First-principles data

DFT-HSE06 predicts that an O atom (bonded to 3 Zr at 2.00 to 2.21 Å; 4.8 Å from the defect's centre; 2.4 Å into the amorphous ZrO2 from the interface) at interstitial H (charge -1; 4.0 Å into the amorphous ZrO2 from the interface) in a stack of amorphous ZrO2 on amorphous Al2O3 (remark: one small model of the interface; includes a wider rearrangement of the stack) has a ground-state IAO charge of O of -0.76 e. PBEsol on rescaled r²SCAN geometries gives a free-standing 1.27 nm diameter [001] nanowire of TiAl [P4/mmm] (indices of the four-atom cell, 32 atoms per repeat, as Al16Ti16) (remark: this method missed its lab check on elements' work functions) a workfunction ϕ of 3.78 eV. DFT-HSE06 gives a Ga vacancy near the interface of pseudomorphic Al0.5Ga0.5N on GaN(0001) (4.1 Å into the Al0.5Ga0.5N from interface 1, the Ga face, (0001), of GaN against Al0.5Ga0.5N, at a site bonded to 4 N) (remark: one site in one model; a metastable level; the defect moves or rebonds away from this site; this method missed its lab check) a trap energy ET − EV for the +3/+2 transition, with respect to the GaN valence band of 1.03 eV, an energy from the +3/+2 defect transition level up to the GaN CBM of 2.18 eV, a trap energy ET − EV for the +3/+2 transition, with respect to the Al₀.₅Ga₀.₅N valence band of 1.30 eV and an energy from the +3/+2 defect transition level up to the Al₀.₅Ga₀.₅N CBM of 2.85 eV. HISS predicts that an As substitutional on O (As_O) in alpha-Al₂O₃ (total magnetic moment 1 μB for q = 0 and 0 μB for q = -1) (remark: such values missed their lab check) has an emission FWHM at 0 K for electron capture in charge state 0 of 0.73 eV and a FWHM at 0 K of the luminescence from hole capture by a centre of charge -1 of 0.72 eV. r²SCAN+rVV10 gives the band of the antisymmetric W-F stretch of F bonded to Ru and W (one mode per cell) at the reacting site after the step WF5* → WF4* + F* (earlier: WF6 dissociates at its bond to F) on clean Ru(0001) (cell area 1.0 nm²) (remark: not checked against measurements; the product may have lower forms) a per-cell infrared absorption intensity for light polarized normal to the surface of 0.0 km/mol. DFT-PBEsol gives the Cr adatom on single-layer 1T-ZrS₂ (remark: the same calculation in r2SCAN+rVV10 missed its lab check on barriers; a closer site of lower spin may have been missed) a lowest hopping diffusion barrier of 0.906 eV. r²SCAN+rVV10 predicts that the band of the rock of CH2 bonded to C and Si (mixed with the rock of CH3 bonded to C; rock of CH2 bonded to two C; the higher in wavenumber of 2 such; one mode per cell) at the reacting site after the step O-H* + Si(nPr)Cl3 → O-Si(nPr)Cl2* + HCl on (1̄11) facet of monoclinic HfO₂ hydroxylated to 2.3 terminal and 2.3 bridging OH sites per nm² (cell area 1.3 nm²) (remark: not checked against measurements; the product may have lower forms) has a per-cell infrared absorption intensity for light polarized normal to the surface of 3.4 km/mol. DFT-r2SCAN gives an In atom (bonded to 5 O; to 6 O without the defect; 3.84 Å from the defect) at interstitial H (charge +1; as a hydroxyl; nearest metals In at 2.4 Å, In at 2.4 Å, In at 2.5 Å, In at 2.7 Å and In at 3.5 Å) in non-crystalline In₂O₃ (remark: such values missed their lab check, which had only other elements; a learned potential made the glass; the structure isn't a minimum in HSE06) a ¹¹⁵In C_Q of 162 MHz and a quadrupole asymmetry parameter η of 0.76. RPBE//r²SCAN+rVV10 gives the reaction N2H4 → NH2* + NH2* (dissociative adsorption) on bare Cu(100) (1.01 nm² cell) (remark: not checked against measurements) a precursor-state adsorption energy before reaction (negative = bound) of -0.20 eV and a reaction energy relative to the separated reactants of -1.48 eV. DFT-r2SCAN gives a Sn substitutional on S (Sn_S) in ordered ZnSe₀.₂₅S₀.₇₅ [P4̄3m] (atomically ordered alloy) (remark: the spin is unsure) a μ_Sn in the PAW sphere at defect charge state q = -1 of 0.28 Bohr magnetons. RPBE//rev-vdW-DF2 predicts that CH3C(CH2)CH3 adsorbed on Mo(110) precovered with 23.2 B per nm² (1.12 nm² cell) (remark: the same calculation in rev-vdW-DF2 missed its lab check on clean surfaces) has an adsorbate binding energy (negative = attractive) of -0.40 eV and an adsorption energy penalty vs. the clean surface (positive = weaker binding) of -0.03 eV. rev-vdW-DF2//r²SCAN+rVV10 gives the ligand transfer F* + AlCl3 → Cl* + AlFCl2, which hands Cl to a top In atom (originally bonded to 6 F) on InF₃(011̄2) (1.17 nm² surface cell) (remark: r2SCAN+rVV10 missed its lab check on barriers; a higher saddle may lie on the way; a lower path may exist; a more strongly bound state lies off this path) an overall activation energy with desorption included, taken as the largest climb from any state to a later one of 1.63 eV.